Computed values

clean copper (100) surface, ordered monolayer of the thiol C11H24S (R-SH → RS* + ½ H2, R = undecyl), surface density 4.51 molecules per nm², 2 in each cell by r2SCAN+rVV10 on rev-vdW-DF2 geometries (remark: this kind of calculation missed its lab check; without the metal adatoms that real thiolates bind; such changes were mostly too negative) -> WF shift vs. uncoated substrate -1.90 eV
monoclinic (P21/c) ZrO2 with Gd on 6.25% of the cation sites, Ga on 6.25% of the cation sites and compensating vacancies on 3.12% of the O sites, stress-free, one quasi-random Zr28Gd2Ga2O62 cell by GGA-PBEsol (remark: not checked against measurements) -> direction-averaged optical permittivity 5.14
a-HfO2 with an OH site density of 6.7 sites/nm², reaction O-H* + HfCp2Me2 → O-Hf(C5H5)Me2* + CpH (HfCp2Me2 = bis(cyclopentadienyl)dimethylhafnium) at a full inhibitor layer of bis(dimethylamino)dimethylsilane (bound by SiMe2(NMe2)2 + H* → SiC4H12N* + C2H7N; 1.7 per nm²), lateral cell area 1.19 nm², under 10 Pa of gas by transition-state theory on rev-vdW-DF2//r2SCAN+rVV10 (remark: not checked against measurements; an upper limit; from a constrained structure, not a true saddle; includes a rearrangement of the surface; one patch of a glass that a learned potential made; the true top may be higher; with estimated vibrations) -> log10 of the first-order rate constant for reaction of the adsorbed species, in s⁻¹, at 250 °C -14.0
(10-10) slab in vacuum with 8 cation layers cleaved from bulk wurtzite ZnO (space group P6_3mc), zero adsorbate coverage by r2SCAN+rVV10 (remark: not checked against measurements; the k-mesh can miss a band edge) -> E_ea relative to the bulk conduction-band edge (mean of both sides) 5.07 eV
organosilicate glass (SiCOH) with 25% of its bridges as Si-CH2-Si (Si32C16O48H32 model), reaction Si-O + H2O → Si-OH + H-O of one molecule with one Si-O bond, pre-reactive complex for attack on Si with 3 O and 1 C neighbours, at one 1.63 Å bond chosen for a low-lying transition state, the departing O joined to 2 Si at 138° to the bond by r2SCAN+rVV10 (remark: the glass is a bond-switching model) -> Bader atomic charge Q of the attacked silicon centre 3.14 e, Bader charge q(O) of the leaving atom -1.64 e, Bader charge of the molecule-derived O -1.24 e, atoms-in-molecules (AIM) net charge of the transferred hydrogen 0.61 e
amorphous InGaZnO4 (a-InGaZnO4), O atom (bonded to 1 In, 1 Ga and 1 Zn; 3.94 Å from the defect) at an O vacancy holding two H (charge 0; as one H on metal and a hydroxyl; the missing O was bonded to 3 In; nearest metals In at 2.0 Å, In at 2.1 Å, In at 2.3 Å, Zn at 3.0 Å and Zn at 3.2 Å) by LAK on r2SCAN geometries (remark: such values missed their lab check; a learned potential made the glass; it may ionize in a larger cell; includes a lasting rearrangement of the glass) -> ¹⁷O NMR quadrupolar coupling parameter C_Q 3.59 MHz
gaseous ReOF4⁻, singlet, anion of: tetrafluorooxorhenium by B2GP-PLYP-D3(BJ)//ωB97X-D3(BJ) -> ΔE_elec(triplet − singlet) 0.33 eV
orthorhombic (Pca2_1) Hf0.5Zr0.5O2(001) ferroelectric capacitor with Mo(110) electrodes at zero bias, 8 cation layers thick, ordered alloy under +1% biaxial strain, bcc Mo strained to match the film, abrupt interfaces, single domain, polarization relative to cubic fluorite by r2SCAN+rVV10 (remark: the same calculation in HSE06 missed its lab check) -> electron Schottky barrier height with polarization pointing away from the interface 1.57 eV, φ_Bn at the interface where P points from the film into the electrode 1.19 eV, φ_Bp at the interface where P points from the electrode into the film 3.03 eV, hole Schottky barrier height with polarization pointing toward the interface 3.42 eV
initially clean Al(100) after adsorption of 9.4 O atoms per nm², reaction 1/2 O2(g) → O(surface), 1.27 nm² surface cell by RPBE//r2SCAN+rVV10 (remark: r2SCAN+rVV10 missed its lab check; a rebuilt layer, which a real surface needn't reach) -> integral reaction energy at this coverage, averaged from zero coverage -4.23 eV, interval-averaged reaction energy (coverage from 6.3/nm² to the current coverage) -4.35 eV
gas-phase reaction SiMe3(NHtBu) → SiMe3(NH2) + Me2C=CH2 by PBE0-D3(BJ) (remark: not checked against measurements) -> heat of reaction at 298 K (ΔH, negative if exothermic) 65.8 kJ mol⁻¹, ΔS of reaction at T = 298 K and p = 1 bar 188 J/(mol K)
Ce-substituted Pca2₁ HfO2, 6.25% of cation sites, in-plane lattice fixed to the polar phase's (111) plane at -2% biaxial strain, most stable orientation of this phase, one Hf30Ce2O64 special quasirandom structure by r2SCAN+rVV10 -> effective coordination number (ECN) of Ce 6.7, average bond distance of Ce to its bonded neighbors 2.249 Å, effective coordination number (ECN) of Hf 6.8, average bond distance of Hf to its bonded neighbors 2.120 Å, effective coordination number (ECN) of O 3.4, average bond distance of O to its bonded neighbors 2.124 Å
Si atom adsorbed on the Si termination of MnP-type PdSi(011), bulk-truncated surface, most stable termination by RPBE + transition-state theory with r2SCAN vibrations (remark: the same calculation in r2SCAN missed its lab check on pure metals' adatoms; this ideal face wouldn't be stable in equilibrium) -> log10 of the defect diffusion coefficient along [100] in cm²/s at 300 °C -7.2
reaction Cu(acac)* + H* → Cu* + Hacac* on Al-terminated θ-CuAl2(001), Hacac: acetylacetone (enol), acac: acetylacetonate by optB88-vdW//rev-vdW-DF2 (remark: the same calculation in rev-vdW-DF2 missed its lab check; the surface itself rearranges) -> reaction barrier referenced to the separately adsorbed reactants 1.52 eV
AlCl3 on clean Si0.5Ge0.5(100), p(2×2) reconstruction with asymmetric (buckled) dimers, molecular adsorbate, areal density 0.82 nm⁻² by r2SCAN+rVV10 (remark: one random arrangement of the alloy) -> Bader charge on the adsorbate (net, positive for electron loss) -0.13 e, E_vac(after adsorption) − E_vac(before adsorption) 0.53 eV
pristine Pt(111), one impact of a neutral 14.3 eV Xe atom, θ_i = 45° from the normal, impact parameters b_1 = 1.40 Å and b_2 = 1.12 Å (both top-layer Pt), T_s = 0 K, at F_max on the projectile by r2SCAN molecular dynamics (remark: one trajectory, not a mean) -> projectile force F_proj 16.8 eV/Å, distance between the projectile and the nearest Pt atom 2.09 Å, instantaneous penetration depth of the projectile from the topmost host atom (negative above it) -1.57 Å, projectile kinetic energy 7.64 eV
amorphous In_5Zn_1O_x by r²SCAN (remark: a learned potential made the glass) -> share of Zn atoms that are 4-coordinate 70 %, share of Zn atoms that are 5-coordinate 30 %
clean (100) surface of germanium with p(2×2) ordering of buckled dimers, surface Ge atom (bonded to 3 Ge, and to O of the adsorbate; 0.5 Å below the adsorbate-free surface's top heavy atom) beside intact adsorbed MoO2Cl2, surface coverage 0.78 nm⁻² by r2SCAN+rVV10 -> minimum Ge–Ge bond length 2.45 Å, longest Ge–Ge bond length 2.57 Å, surface–adsorbate Ge–O bond length 1.99 Å
β-Si3N4(0001) with 6.0 NH2 and 6.0 NH per nm², N atom (in C2H10HfN3; bonded to 2 C and Hf; accepting an H bond from N) of the adsorbed product of the step N-Hf(NH2)(NMe2)2* + NH3 → N-Hf(NH2)2(NMe2)* + HNMe2 (earlier: Hf(NMe2)4 binds at N-H and loses NMe2 as HNMe2, then NH3 replaces the grafted group's NMe2 with NH2, releasing HNMe2), coverage 0.67 per nm² by PBEsol ΔSCF on r2SCAN+rVV10 geometries (remark: its lab check passed, but had no case like this; the product may have lower forms) -> N 1s core-level binding energy (CLBE, from the surface's pre-adsorption vacuum level, aligned to one measured peak) 401.43 eV, nitrogen 1s core-electron binding energy shift (ΔCEBE) from the same level in the substrate 0.88 eV
individual F atom on a defect-free, free-standing trigonal prismatic (1H) WS2 monolayer, at the point of landing by rev-vdW-DF2 on r2SCAN+rVV10 geometries -> total spin magnetic moment 1 Bohr magnetons
gas-phase reaction TeCl2 → TeCl + Cl by a collision-limit estimate on ωB97M(2)//PBE0-D3(BJ) (remark: not checked against measurements; spin-orbit coupling is treated only roughly) -> log10 of the upper limit to the high-pressure-limit rate constant (s⁻¹) at 200 °C -11.5, log10 of the upper limit to the high-pressure-limit rate constant (s⁻¹) at 300 °C -6.7, log10 of the upper limit to the high-pressure-limit rate constant (s⁻¹) at 400 °C -3.4
H2S adsorbed on TiN(111) with O occupying all sites of the next N layer, molecular adsorbate, areal density 1.08 nm⁻² by r2SCAN+rVV10 (remark: an idealized termination) -> Bader charge on the adsorbate (net, positive for electron loss) 0.01 e, Φ(with adsorbate) − Φ(without adsorbate) -0.10 eV
tetragonal WSi2 [I4/mmm, No. 139], Ta_Si, chemical potentials bounded by the elemental phases or spontaneous vacancy formation, competing compounds not considered by RPBE on r2SCAN geometries (remark: not checked against measurements; may not be converged with the cell's size) -> solution energy of Ta under W-rich conditions, relative to bulk Ta 2.01 eV, solution energy of Ta under Si-rich conditions, relative to bulk Ta 2.46 eV
the reaction Al(N(CH3)2)2(dmap)* → Al(N(CH3)2)(dmap)* + N(CH3)2* on Al/Ni-terminated NiAl(110), dmap: 1-dimethylamino-2-propoxide by optB88-vdW//rev-vdW-DF2 (remark: the same calculation in rev-vdW-DF2 missed its lab check) -> forward activation barrier from the adsorbed reactant 0.52 eV, E_TS relative to the gas-phase reactant -2.15 eV
initially clean Ni(100) after adsorption of 4.2 N atoms per nm², 0.96 nm² surface cell by r2SCAN+rVV10 (remark: its electronic state is in doubt) -> mean QTAIM (Bader) atomic charge of added N bonded to 4 Ni -1.05 e, mean bonded N-Ni interatomic distance, added N attached to 4 Ni 1.824 Å
isolated neutral Mn–Mn atom pair, lowest-lying state found, measured from the free-atom dissociation limit by scalar-relativistic CCSD(T) (remark: not checked against measurements) -> interaction energy at a separation of 0.25 Å 6958.0 eV, interaction energy at a separation of 0.3 Å 4452.0 eV, interaction energy at a separation of 0.35 Å 3005.1 eV, interaction energy at a separation of 0.4 Å 2125.7 eV, interaction energy at a separation of 0.45 Å 1540.6 eV, interaction energy at a separation of 0.5 Å 1076.6 eV
gas-phase dissociative ionization e⁻ + ZnHEt → ZnEt + H⁺ + 2 e⁻ by r2SCAN-D4//ωB97X-D3(BJ) (remark: not checked against measurements) -> reaction threshold energy from thermochemistry at 0 K 16.83 eV
wurtzite AlN with B on 8.33% of the cation sites, (0001) film at +1% biaxial strain, one quasi-random Al44B4N48 cell, lowest unconstrained path found for polarization reversal in 48 formula units by GGA-PBEsol (remark: not checked against measurements) -> energy barrier to polarisation reversal, ΔE_b 80.2 meV per formula unit
SiO2(101) (α-cristobalite, single SiOH: 4.9 nm⁻²), Zr atom (in C6H18N3Zr; bonded to 3 N, and to 2 O of the surface) of the adsorbed product of the step O-H* + Zr(NMe2)4 → O-Zr(NMe2)3* + HNMe2, surface coverage 0.61 nm⁻² by r2SCAN ΔSCF on r2SCAN+rVV10 geometries (remark: not checked against measurements; the product may have lower forms; less sure for a transition metal in a compound) -> core-level Zr 3d5/2 binding-energy shift (relative to Zr bonded to 4 N in gaseous Zr(NMe2)4) 0.94 eV, initial-state part of the Zr 3d5/2 shift (relative to Zr bonded to 4 N in gaseous Zr(NMe2)4) 1.34 eV, final-state (screening) part of the Zr 3d5/2 shift (relative to Zr bonded to 4 N in gaseous Zr(NMe2)4) -0.40 eV
SiMe3(NHSiMe3) adsorbed on bare Ru(0001), coverage 0.99 per nm², intact by r2SCAN+rVV10 (remark: at best metastable, as a reacted form is lower in r2SCAN+rVV10) -> length of the shortest adsorbate-to-surface H-Ru bond 2.02 Å, maximum change in C–H bond length upon adsorption 0.032 Å, maximum change in Si–C bond length upon adsorption 0.013 Å
CH3N(ads) → CH2N(ads) + H(ads) on Si-terminated Mo3Si(110) by optB88-vdW//rev-vdW-DF2 (remark: the same calculation in rev-vdW-DF2 missed its lab check) -> forward activation barrier from the adsorbed reactant 0.96 eV
gas-phase dissociative electron attachment e⁻ + HfCp(OH)3 → Hf(OH)3⁻ + Cp by ωB97M-V//ωB97X-D3(BJ) (remark: not checked against measurements) -> reaction threshold energy from thermochemistry at 0 K 3.74 eV
amorphous Ga-Zn oxide (Ga:Zn = 1:1), Zn atom (with a share of the trapped electrons; neighbours O at 1.99, 2.00 and 2.08 Å; nearest metal Ga at 2.39 Å; 1.59 Å from the defect) at an O vacancy (charge 0; the missing O was bonded to 1 Ga and 2 Zn; nearest metals Ga at 1.4 Å, Zn at 1.6 Å, Zn at 2.2 Å, Ga at 3.1 Å and Ga at 3.5 Å) by LAK ΔSCF on r2SCAN geometries (remark: not checked against measurements; a learned potential made the glass) -> zinc 2p core-level binding energy minus its mean value in the film without defects -0.27 eV